First-principles data

compound	system	functional	remark	C character of the CBM [%]	CBM spin splitting (minority − majority) [eV]
InP (F-43m) with 6.25% of the In atoms replaced by C (1.2×10²¹ cm⁻³)	periodic array of neutral dopants, at the undoped r2SCAN+rVV10 lattice, site symmetry 3m, no spin-orbit coupling	r²SCAN	not checked against measurements; another form is close in energy, and other methods may prefer it	4.4	0.031